Calculated properties

formula	space group	system	functional	result	experimental value
Sr4Sn11NbO16	P1, #1	-	r2SCAN	density 5.67 g cm⁻³; cohesive energy Ec 4.79 eV/atom	-
SrCdGeS4	Ama2, #40	-	r2SCAN+rVV10	density 3.92 g cm⁻³; E_hull (compound itself excluded from the hull) -32 meV per atom; cohesive energy Ec 3.98 eV/atom	density = 3.908 g/cm³ (orthorhombic, X-ray density)
ordered Hf0.25Ti0.75N	R-3m, #166	-	r2SCAN	density 7.82 g cm⁻³; E_hull (compound itself excluded from the hull) 34 meV per atom; cohesive energy Ec 6.85 eV/atom; density of states at the Fermi level 0.39 per eV per atom	-
Zn16H	P3m1	no spin	r2SCAN	density 7.24 g cm⁻³; cohesive energy Ec 1.45 eV/atom; density of states at the Fermi level 0.147 per eV per atom	-
Sr2SF2	P-3m1, #164	-	r2SCAN	density 3.94 g cm⁻³; E_hull (compound itself excluded from the hull) 27 meV per atom; cohesive energy Ec 5.16 eV/atom	-
V64Al31C32Sb	P-6m2, #187	-	r2SCAN	density 5.04 g cm⁻³; E_hull (compound itself excluded from the hull) 3 meV per atom; cohesive energy Ec 5.71 eV/atom; density of states at the Fermi level 0.59 per eV per atom	-
YFeSi	P4/nmm, #129	-	r2SCAN	density 5.20 g cm⁻³; E_hull (compound itself excluded from the hull) 53 meV per atom; density of states at the Fermi level 0.34 per eV per atom	-
Ca4ZnO5	R-3m, #166	-	r2SCAN+rVV10	density 3.99 g cm⁻³; E_hull (compound itself excluded from the hull) 48 meV per atom; cohesive energy Ec 5.39 eV/atom	-
CaAl2Si2-type BaMg2As2	-	-	r2SCAN	density 4.10 g cm⁻³; E_hull (compound itself excluded from the hull) -120 meV per atom	-
La2Pd3In4	Pnma, #62	-	r2SCAN	density 8.47 g cm⁻³; E_hull (compound itself excluded from the hull) -12 meV per atom; cohesive energy Ec 4.11 eV/atom; density of states at the Fermi level 0.43 per eV per atom	-
NiMnV4O12	P-1, #2	-	r2SCAN+U	density 4.23 g cm⁻³; E_hull (compound itself excluded from the hull) 5 meV per atom	-
defect chalcopyrite cadmium gallium telluride	-	-	r2SCAN+rVV10	density 5.66 g cm⁻³; E_hull (compound itself excluded from the hull) -16 meV per atom; cohesive energy Ec 2.93 eV/atom	density = 5.77 g/cm³ (defect chalcopyrite)
ZrGe2	Cmcm	-	r2SCAN+rVV10	density 7.24 g cm⁻³; E_hull (compound itself excluded from the hull) -58 meV per atom; cohesive energy Ec 5.36 eV/atom; density of states at the Fermi level 0.26 per eV per atom	-
rutile iron(II) fluoride	P4_2/mnm, #136	-	r2SCAN+U	density 4.24 g cm⁻³; E_hull (compound itself excluded from the hull) -193 meV per atom	density = 4.28 g/cm³ (rutile)
Ti2CF2 MXene	-	-	r2SCAN	density 4.21 g cm⁻³; cohesive energy Ec 6.16 eV/atom; density of states at the Fermi level 0.394 per eV per atom	-
orthorhombic distrontium silicide	-	-	r2SCAN	density 3.37 g cm⁻³; E_hull (compound itself excluded from the hull) -35 meV per atom; cohesive energy Ec 3.22 eV/atom	-
Sc4HfN4	Cm, #8	-	r2SCAN	density 5.96 g cm⁻³; cohesive energy Ec 6.54 eV/atom; density of states at the Fermi level 0.328 per eV per atom	-
Ba2PtO3	Imm2, #44	-	r2SCAN	density 8.11 g cm⁻³; E_hull (compound itself excluded from the hull) -18 meV per atom; cohesive energy Ec 5.23 eV/atom	-
Cu8Mg4Ge4PTe15	Cm, #8	-	HSEsol	density 5.45 g cm⁻³; E_hull (compound itself excluded from the hull) 42 meV per atom	-
bismuth orthoborate	P2_1/c, #14	-	r2SCAN	density 6.77 g cm⁻³; E_hull (compound itself excluded from the hull) 0 meV per atom; cohesive energy Ec 5.38 eV/atom	-
Ir2AsO6	C2/m	-	r2SCAN+rVV10	density 10.26 g cm⁻³; E_hull (compound itself excluded from the hull) 245 meV per atom; cohesive energy Ec 4.77 eV/atom; density of states at the Fermi level 0.22 per eV per atom	-
ZrAgIn2	P4/mmm, #123	-	r2SCAN	density 8.57 g cm⁻³; E_hull (compound itself excluded from the hull) -13 meV per atom; cohesive energy Ec 3.66 eV/atom; density of states at the Fermi level 0.35 per eV per atom	-
Pt7Ge	Fm-3m, #225	-	r2SCAN	density 19.55 g cm⁻³; E_hull (compound itself excluded from the hull) 37 meV per atom; cohesive energy Ec 5.58 eV/atom; density of states at the Fermi level 1.12 per eV per atom	-
Ti3AlC4	Pm-3m	-	r2SCAN	density 4.52 g cm⁻³; E_hull (compound itself excluded from the hull) 233 meV per atom; cohesive energy Ec 6.56 eV/atom; density of states at the Fermi level 0.35 per eV per atom	-
Nb3In	Pm-3n	-	r2SCAN	density 8.75 g cm⁻³; E_hull (compound itself excluded from the hull) 33 meV per atom; cohesive energy Ec 5.48 eV/atom; density of states at the Fermi level 1.62 per eV per atom	-
Ba3Pd4Bi4	Immm	-	r2SCAN+rVV10	density 9.30 g cm⁻³; E_hull (compound itself excluded from the hull) 90 meV per atom; cohesive energy Ec 3.84 eV/atom; density of states at the Fermi level 0.57 per eV per atom	-
NiAs-type platinum monobismuthide	-	-	r2SCAN	density 14.58 g cm⁻³; E_hull (compound itself excluded from the hull) -54 meV per atom; cohesive energy Ec 4.26 eV/atom; density of states at the Fermi level 0.44 per eV per atom	-
GaAl7N8	Cm	-	HSE06	density 3.66 g cm⁻³; E_hull (compound itself excluded from the hull) 3 meV per atom	-
Sr3Ga2O6	I4/mmm, #139	-	r2SCAN	density 5.52 g cm⁻³; E_hull (compound itself excluded from the hull) 15 meV per atom; cohesive energy Ec 5.18 eV/atom	-
Sc3ZrO	Cm, #8	-	r2SCAN+rVV10	density 4.23 g cm⁻³; E_hull (compound itself excluded from the hull) 36 meV per atom; cohesive energy Ec 5.58 eV/atom; density of states at the Fermi level 0.59 per eV per atom	-
NbAl31Bi16Sb16	C2, #5	-	r2SCAN+rVV10	density 5.28 g cm⁻³; E_hull (compound itself excluded from the hull) 79 meV per atom; cohesive energy Ec 3.32 eV/atom	-
Y2Cu2Zn	Immm, #71	-	PBEsol	density 6.49 g cm⁻³; E_hull (compound itself excluded from the hull) 18 meV per atom; density of states at the Fermi level 0.96 per eV per atom	-